At the PBE level, the (100) surface of PtIn3 in Cmce shows a surface energy of 0.5 J/m2.
When Ag2S (P21/c) is measured, the cohesive energy is 3.03 eV per atom (heats of formation). When Ag2S (beta) is measured, the density is 7.32 g/cm³ (298 K). According to r2SCAN, silver sulfide in Cmcm has a density of 6.73 g/cm³, an energy above competing phases of -46 meV/atom and a cohesive energy of 3.02 eV/atom.
At the r2SCAN level, PrIrGe₂ in Immm (remark: 4f moments left out) shows a net magnetic moment of 0.0 μB/atom.
At the PBE level, the (001) LiNi₂P₂ surface in I4/mmm (nonmagnetic calculation) shows a work function of 3.7 eV.
At the HSE (33% exact exchange) defect energies in mass action level, SnSe doped to 10^19.95 cm⁻³ with sodium and grown at 700 °C with the anion chemical potential a fraction 1 of the way from the anion-poor to the anion-rich limit (remark: in holes, at the solubility limit) shows a log10 of the doping limit per cm³ of 20.15.
At the r2SCAN+rVV10 level, LiBaHTe in P3m1 shows a volume of 23 Å³/atom.
According to r2SCAN+rVV10, ScIrBi in Cmcm has a volume of 22 Å³/atom.
According to r2SCAN, the (0001) surface of BaSc2Cu7 in R-3m has a surface energy of 0.7 J/m2.
At the r2SCAN level, Cu: the Cu(100) surface with 1 O and 1 H added, structure 65b68d shows an energy from the start of -0.93 eV.
At the PBE level, the (001) BaYPb surface in I4/mmm shows a surface energy of 0.2 J/m2.
According to r2SCAN, scandium niobate in C2/m has a volume of 14 Å³/atom.
According to r2SCAN, the (011̄3) KPt₂Si surface in P3̄m1 (remark: perhaps lowered by a distortion) has a surface energy of 0.4 J/m2.
At the r2SCAN level, RbGaO2 in I-42d shows a volume of 16 Å³/atom.
At the PBEsol level, Hf₃WC₄ in Pm3̄m shows a density of 13.76 g/cm³ and a states at Fermi level of 0.30 per eV per atom.
According to r2SCAN, BeAl₄B₂O₁₀ in P1̄ has a computed least direct gap of 6.94 eV.
At the r2SCAN+rVV10 level, InAlS₃ in Pnma shows a net magnetic moment of 0.0 μB/atom.
According to r2SCAN+rVV10, Cs2CaBr4 in I4/mmm has a volume of 40 Å³/atom.
According to r2SCAN, RhPt₅Sn₂ in I4mm has a density of 16.99 g/cm³, an energy above competing phases of -4 meV/atom, a cohesive energy of 5.44 eV/atom and a states at Fermi level of 0.48 per eV per atom.
At the VASP (LDA) level, Cd knocked out of GaP at −1% strain shows a least electron energy that displaces of 373 keV, an energy of the Frenkel pair of 4.50 eV, a barrier against return of 0.411 eV and a pair's relaxation volume of -7.34 Å³.
At the r2SCAN level, K₂Zn₃S₄ in P4̄m2 shows a net magnetic moment of 0.0 μB/atom.
According to r2SCAN, U2CoSb4 in P-4m2 has a formation energy of -0.5 eV/atom.
According to VASP (PBEsol with hybrid band edges), 4H-SiC, doped with 10^19.5 cm⁻³ Al and 10^17.2 cm⁻³ Sn, grown at 1950 °C with anion share 0.5 and 10^−1 bar of hydrogen (remark: hydrogen from H2 or its compound with the anion, whichever gives it the lower chemical potential) has a log10 of the holes per cm³ of 16.98, an acceptor level of 0.354 eV, a log10 of the compensating charge per cm³ of 16.97 and a supersaturation of 0.254 eV.
According to r2SCAN, the (001) CaLa₂S₃F₂ surface in I4/mmm has a surface energy of 0.4 J/m2.
At the PBE level, CsTi₂Se₄ in R3̄m shows a net magnetic moment of 0.0 μB/atom.